Computed values

compound; case; functional; carbon–phosphorus distance for the 4 closest phosphorus neighbors [Å]; spring constant along the C–P axis for each of the 4 nearest P atoms [eV/Å²]
cubic AlP; C-on-Al substitution (CAl), q = +1; HSE06 hybrid DFT; 1.98; 5.1